Simulation summary

RuCo<sub>3</sub> (P-6m2); r2SCAN+rVV10 (remark: doubtful); average volume per atom 11.5 Å^3/atom
BeCu2PbSe4 (Ama2), +3% shear strain between [010] and [001]; DFT (r2SCAN); mean nearest-neighbour distance 2.361 Å; min. Se–1NN distance 2.259 Å; maximum distance from Se to its first-shell neighbors 2.469 Å
NiPtGa<sub>2</sub>N (P4/mmm), under 10 GPa; DFT (r2SCAN); elastic stiffness constant C<sub>33</sub> 434.9 GPa; elastic stiffness constant C<sub>44</sub> 7.34 GPa; Hill-averaged Poisson ratio 0.439
PtPdSi<sub>2</sub> (P4mm), +0.5% uniaxial strain parallel to [100]; PET-OMat-S (machine-learned potential); average volume per atom 14.7 Å^3/atom
K<sub>2</sub>CsAsO<sub>4</sub> (I-42m); WC (remark: doubtful: it includes the strain energy of another functional's geometry); E<sub>f</sub> -1.69 eV per atom
Au3Cu7 (C2/m); r2SCAN+SOC; theoretical energy gap 0.00 eV
CuCo<sub>3</sub>Se<sub>4</sub>S<sub>4</sub> (C2/m), +4.5% shear deformation between [010] and [100]; DFT (r2SCAN); average DOS within approximately ±0.4 eV of the Fermi level 0.473 states/eV per atom; strain energy 2.968 meV atom⁻¹; shear stress component 1.228 GPa
AlAgS<sub>2</sub> (P3m1); DFT (r2SCAN); E<sub>f</sub> -0.86 eV per atom